Computed values

[rSCAN] AgScZn2 (space group Fm-3m): electronic DOS in a window of about ±0.2 eV centered on the Fermi energy = 0.358 states/eV per atom, mean Fermi speed = 6.163 10⁵ m/s
[HISS+SOC] AuSr2Zn (space group Amm2): electronic DOS in a window of about ±0.2 eV centered on the Fermi energy = 0.537 states/eV per atom, mean Fermi speed = 4.675 10⁵ m/s
[HISS] B2 CoFe (space group Pm-3m), +2.4% biaxial strain in the (110) plane: electronic DOS in a window of about ±0.2 eV centered on the Fermi energy = 0.121 states/eV per atom, near-E_F spin polarization = 81.93 %, largest local spin magnetic moment μ_spin = 3.437 Bohr magnetons, energy relative to the unstrained structure = 15.79 meV atom⁻¹, average of the two in-plane principal stresses (tension taken as positive) = 8.573 GPa [observed: unstrained CoFe (Pm-3m): ordered moment 2.8 μB (for Fe, ordered alloy, approximate, neutron diffraction and magnetization)]
[SG4] Ag3VO4 (space group Imm2): electronic DOS in a window of about ±0.2 eV centered on the Fermi energy = 0.307 states/eV per atom
[DFT-LDA] SSc3Zn (space group Pm-3m): electronic DOS in a window of about ±0.2 eV centered on the Fermi energy = 0.572 states/eV per atom, polycrystalline shear modulus in the Voigt-Reuss-Hill approximation = 52.79 GPa, Young's modulus E in the Hill approximation = 131.5 GPa, elastic tensor component C11 = 224.2 GPa, elastic tensor component C12 = 17.00 GPa, elastic tensor component C44 = 32.41 GPa
[HSE06 hybrid DFT] Mo2TaW2 (space group I4/mmm): electronic DOS in a window of about ±0.2 eV centered on the Fermi energy = 0.250 states/eV per atom
[HSE06 hybrid DFT] CuHfZr (space group I4mm): electronic DOS in a window of about ±0.2 eV centered on the Fermi energy = 0.418 states/eV per atom, mean Fermi speed = 4.287 10⁵ m/s
[WC+SOC] GaLaPt2 (space group R-3m): electronic DOS in a window of about ±0.2 eV centered on the Fermi energy = 0.511 states/eV per atom, mean Fermi speed = 5.270 10⁵ m/s
[WC] AlMnPdRu (space group F-43m), on the lattice of MnRuNiAl: electronic DOS in a window of about ±0.2 eV centered on the Fermi energy = 0.529 states/eV per atom, mean Fermi speed = 1.788 10⁵ m/s, near-E_F spin polarization = 77.84 %, largest local spin magnetic moment μ_spin = 3.194 Bohr magnetons
[SCAN] BaNa2Mg (space group Fm-3m): electronic DOS in a window of about ±0.2 eV centered on the Fermi energy = 0.997 states/eV per atom, mean Fermi speed = 3.588 10⁵ m/s
[HSE06 hybrid DFT] C3NV6 (space group R3), on the lattice of Ta6C3N: electronic DOS in a window of about ±0.2 eV centered on the Fermi energy = 0.606 states/eV per atom
[vdW-DF2] PdAuSb2 (space group P-3m1): electronic DOS in a window of about ±0.2 eV centered on the Fermi energy = 0.447 states/eV per atom, mean Fermi speed = 6.603 10⁵ m/s